Computed values

DFT (r2SCAN) gives monoclinic CuNiV2 [C2/m, No. 12] a Ni–neighbour distance averaged over the 12 closest atoms of 2.564 Å and a Cu–neighbour distance averaged over the 12 closest atoms of 2.565 Å. DFT (r2SCAN) predicts that orthorhombic CoFeNi5Pt [Immm, No. 71] has a Ni–neighbour distance averaged over the 12 closest atoms of 2.535 Å. DFT (r2SCAN) predicts that orthorhombic Co4Ni3Pt3 [Cmmm, No. 65] has a Ni–neighbour distance averaged over the 12 closest atoms of 2.599 Å. DFT (PBEsol) gives monoclinic Co2Ni3Pd3 [P2/m, No. 10] a Ni–neighbour distance averaged over the 12 closest atoms of 2.588 Å and a Pd–neighbour distance averaged over the 12 closest atoms of 2.592 Å. DFT (PBEsol) gives monoclinic Co8Fe3Ni2 [C2/m, No. 12] a Ni–neighbour distance averaged over the 12 closest atoms of 2.466 Å. DFT (r2SCAN) gives orthorhombic Ag4MgNi2Pd2 [Immm, No. 71] a Ni–neighbour distance averaged over the 12 closest atoms of 2.751 Å. DFT (PBEsol) gives Fe2Pt2Cu3Ni3 [Pm] a Ni–neighbour distance averaged over the 12 closest atoms of 2.555 Å and a Cu–neighbour distance averaged over the 12 closest atoms of 2.559 Å. DFT (PBEsol) gives monoclinic Cu2Ni5 [C2/m, No. 12] a Ni–neighbour distance averaged over the 12 closest atoms of 2.463 Å.